1. Mg5NbRh6 [P-3m1, No. 164], (11-20) facet: r²SCAN work function Φ 4.25 eV
2. ordered AgTe1.5S0.5 [P2_1/c, No. 14]: the study of doping limits (r²SCAN, against HSE06's band edges) VBM-referenced Fermi energy at the hole-doping limit -0.06 eV